At the MACE-MPA-0 (machine-learned potential) level, In2GaSb3 (P3m1) shows a K0 of 43 GPa.

According to PET-OMAD-S (machine-learned potential), VRu2Zn (P4/mmm) (at 8 gigapascals) has an average volume per atom of 13 Å³/atom.

According to mTASK, K2Tl3InBr6 (C2) (+1% biaxial strain in the (001) plane) has a computed minimum direct band gap of 4.662 eV.

At the DFT-PBEsol level, YW2B6 (P6/mmm) shows a ΔEf of -0.4 eV atom⁻¹.

According to DFT (LDA), TaMo3Se7Te (P3m1) (at 4.5 gigapascals) has an electronic density of states near the Fermi level (within about 0.4 eV) of 0.238 states/eV per atom.

At the DFT-HSE06 level, BaPbLu4O8 (Amm2) shows a volumetric mass density of 9.365 g/cm3, a mean NN distance of 2.256 Å, a lattice parameter a of 11.23 Å, a length of lattice vector b of 3.354 Å, a lattice parameter c of 11.04 Å and a mean bond length at the Ba site for 6-fold coordination of 2.700 Å.

According to DFT-PBEsol, half-Heusler TiRhSb (F-43m) has a computed minimum direct band gap of 1.678 eV.

At the DFT-HSE06 level, Ta3WCo2 (Fmm2) ((001) biaxial strain, ε = +1.5%) shows an average volume per atom of 15 Å³/atom.